{"compound": "bare RuAl(110)", "system": "surface Ru atom (bonded to 6 Al and 4 Ru, and to Br of the adsorbate; level with the adsorbate-free surface's top heavy atom; one of 3 alike) beside reacted SiBr4 (split into BrSi (on Ru), 2 × Br (on Al and Ru) and Br (on Ru)), coverage 1.00 per nm²", "method": "r²SCAN+rVV10", "remark": "other products may be lower", "d_min(Ru–Al) [Å]": 2.55, "longest Ru-Al bond distance [Å]": 2.62, "shortest Ru–Ru bond [Å]": 2.96, "largest bond length d(Ru–Ru) [Å]": 3.02, "d(Ru–Br_ads) [Å]": 2.54}